Q: What does TASK on r2SCAN geometries give for AlP (F-43m) with 6.25% of the P atoms replaced by C (1.5×10²¹ cm⁻³) (neutral dopants in a periodic supercell, undoped r2SCAN lattice parameters, without SOC) (remark: the same calculation in HSE06 missed its lab check)?
A: The hole effective mass from the plasma frequency is 0.665 m₀ and the unscreened plasma frequency is 1.78 eV.

Q: What does LAK on r2SCAN geometries give for GaAs (F-43m) with Ca on 3.12% of the Ga sites (6.9×10²⁰ cm⁻³) (periodic array of neutral dopants, at the undoped r2SCAN lattice, no spin-orbit coupling) (remark: the same calculation in HSE06 missed its lab check; the mass is rough, as the band is strongly mixed)?
A: The hole effective mass from the plasma frequency is 0.589 m₀ and the unscreened plasma frequency is 1.27 eV.

Task: estimate the TASK on r2SCAN geometries result for InAlP2 (P-4m2) with Cd on 12.5% of the In sites (1.4×10²¹ cm⁻³) (ordered alloy, periodic array of neutral dopants, at the undoped r2SCAN lattice, no spin-orbit coupling) (remark: the same calculation in HSE06 missed its lab check).
Answer: hole effective mass from the plasma frequency 0.723 m₀ and unscreened plasma frequency 1.61 eV

Q: What does TASK on r2SCAN geometries give for GaP (F-43m) with 6.25% of the P atoms replaced by Si (1.5×10²¹ cm⁻³) (neutral dopants in a periodic supercell, undoped r2SCAN lattice parameters, without SOC) (remark: the same calculation in HSE06 missed its lab check; the mass is rough, as the band is strongly mixed)?
A: The hole effective mass from the plasma frequency is 0.451 m₀ and the unscreened plasma frequency is 2.17 eV.

Q: What does HSE06 on r2SCAN geometries give for silicon-doped GaP (F-43m) with a dopant concentration of 7.7×10²⁰ atoms/cm³ (3.12% of the phosphorus replaced) (neutral dopants in a periodic supercell, undoped r2SCAN lattice parameters, without SOC) (remark: this method missed its lab check)?
A: The hole effective mass from the plasma frequency is 0.451 m₀ and the unscreened plasma frequency is 1.54 eV.

Task: estimate the LAK on r2SCAN geometries result for BAs (F-43m) with Si on 6.25% of the As sites (2.3×10²¹ cm⁻³) (periodic array of neutral dopants, at the undoped r2SCAN lattice, no spin-orbit coupling) (remark: the same calculation in HSE06 missed its lab check).
Answer: hole effective mass from the plasma frequency 0.397 m₀ and unscreened plasma frequency 2.81 eV

Task: estimate the r²SCAN result for GaP (F-43m) with Cd on 1.56% of the Ga sites (3.9×10²⁰ cm⁻³) (periodic array of neutral dopants, at the undoped r2SCAN lattice, no spin-orbit coupling) (remark: the same calculation in HSE06 missed its lab check).
Answer: hole effective mass from the plasma frequency 0.480 m₀ and unscreened plasma frequency 1.05 eV

Q: What does r²SCAN give for AlAs (F-43m) with Ge on 3.12% of the As sites (6.8×10²⁰ cm⁻³) (periodic array of neutral dopants, at the undoped r2SCAN lattice, no spin-orbit coupling) (remark: the same calculation in HSE06 missed its lab check; the mass is rough, as the band is strongly mixed)?
A: The hole effective mass from the plasma frequency is 0.550 m₀ and the unscreened plasma frequency is 1.31 eV.

Task: estimate the LAK on r2SCAN geometries result for antimony-doped CdTe (F-43m) with a dopant concentration of 9.0×10²⁰ atoms/cm³ (6.25% of the tellurium replaced) (periodic impurity array (q = 0), undoped r2SCAN+rVV10 latt. params., w/o SOC) (remark: the same calculation in HSE06 missed its lab check; the mass is rough, as the band is strongly mixed).
Answer: hole effective mass from the plasma frequency 0.627 m₀ and unscreened plasma frequency 1.41 eV

Q: What does HSE06 on r2SCAN geometries give for GaP (F-43m) with 6.25% of the P atoms replaced by C (1.5×10²¹ cm⁻³) (neutral dopants in a periodic supercell, undoped r2SCAN lattice parameters, without SOC) (remark: this method missed its lab check)?
A: The hole effective mass from the plasma frequency is 0.487 m₀ and the unscreened plasma frequency is 2.09 eV.